We ran GGA-PBEsol on the band of the antisymmetric La-O stretch of O bonded to three La and Si (2 modes per cell) at the reacting site after the step SiMe3(NMe2) → SiMe3* + NMe2* on bare h-La2O3(0001) (1.2 nm² supercell) (remark: such values missed their lab check in r2SCAN+rVV10; the product may have lower forms; less sure, as it couples to atoms that were held) and found that its intensity-weighted mean harmonic frequency is 333 1/cm. We ran RPBE//rev-vdW-DF2 on the reaction RuCp2(g) + 15/2 O3(g) → Ru(s) + 10 CO2(g) + 5/2 H2(g) + 5/2 H2O(g) (remark: this method missed its lab check, putting depositions too far uphill) and found that its electronic energy of reaction is -57.00 eV, its reaction free energy at 200 °C with each gas at 1 bar is -61.19 eV, its reaction free energy at 300 °C with each gas at 1 bar is -62.05 eV and its reaction free energy at 400 °C with each gas at 1 bar is -62.91 eV. When aqueous [Zn(C6H8N3O2)(H2O)3]⁺ (octahedral, singlet, ligand bound by 1 amine N, 1 carboxyl O and 1 ring N, protonated at ring N; ligand, in any protonation state: L-histidinate) is calculated with ωB97M-V/SMD//B3LYP-D4 with no outer waters, the Wiberg bond index between Zn and the ring N of the ligand is 0.15, the Wiberg bond index (WBI) for Zn–N(amine) is 0.14, the Zn–O(carboxyl) Wiberg bond index is 0.10, the lowest Zn–OH2 Wiberg bond index is 0.09 and the largest Wiberg index between zinc and any aqua ligand is 0.10. When the reaction Rh(acac)3* + O* → Rh(CH3C(O)CHC(CH2)O)(acac)2* + OH* on Rh(211) precovered with 5.6 O per nm² (1.78 nm² cell, acac: acetylacetonate) is calculated with r2SCAN+rVV10//rev-vdW-DF2 (remark: the same calculation in rev-vdW-DF2 missed its lab check on clean surfaces' barriers; the layer rearranges into a higher form than its reference, and a lower one may exist; the slab's lower magnetic state isn't used), the energy barrier measured from the isolated adsorbed reactants is 1.04 eV. When the reaction Ga-O-H* + AlMe3 → Ga-O-AlMe2* + CH4 (next cycle's ligand exchange; following O-H* + GaMe3 → O-GaMe2* + CH4 and then O-GaMe2* + H2O → O-GaMe(OH)* + CH4 and then O-GaMe(OH)* + H2O → O-Ga(OH)2* + CH4; the grafted Ga is bonded to one O and one OH of the surface) on hydroxylated α-cristobalite SiO2(101) (single silanols, 4.9 OH/nm²) (1.63 nm² surface cell) is calculated with HSE06-D3(BJ)//r2SCAN+rVV10 (remark: the starting surface has a lower form), the calculated energy gap of the unreacted thin slab including surface states is 7.13 eV, the E_HOMO − E_vac of the slab before the reaction step is -8.66 eV, the position of the initial slab's lowest empty electronic state relative to E_vac is -1.53 eV, the calculated thin-slab band gap with surface states for the activated complex is 5.87 eV, the calculated energy gap of the reacted thin slab including surface states once any gaseous product has left is 5.64 eV and the vacuum-referenced highest occupied level of the reacted slab once any volatile product has desorbed is -7.17 eV. When an O atom (neighbours In at 2.11 Å (which has 5 O), In at 2.16 Å (6 O), In at 2.31 Å (6 O), In at 2.36 Å (6 O)) in non-crystalline In-Zn oxide of metal composition In:Zn = 5:1 (pristine structure from quench run 3) is calculated with r2SCAN ΔSCF (remark: not checked against measurements; a learned potential made the glass), the EB(O 1s) − ⟨EB(O 1s, defect-free film)⟩ is -0.09 eV. When the gas-phase abstraction Mo(PhMe)2 + H → Mo(cyclo[C(CH2)CHCHCHCHCH])(PhMe) + H2 is calculated with PW6B95-D3(BJ)//ωB97X-D3(BJ) (remark: the same calculation in ωB97M-V missed its lab check on transition metals' reaction enthalpies), the molar reaction enthalpy ΔrH at T = 298 K is -59.9 kJ mol⁻¹. When the reaction Si2H6* → SiH3SiH2* + H* on Si-terminated NbSi2(10-12) precovered with 3.9 N(CH3)2 per nm² (1.53 nm² cell) is calculated with r2SCAN+rVV10//rev-vdW-DF2 (remark: the same calculation in rev-vdW-DF2 missed its lab check on clean surfaces' barriers; the layer rearranges into a higher form than its reference, and a lower one may exist; an adsorbed state may be short-lived), the activation barrier relative to the adsorbed reactant is 0.00 eV.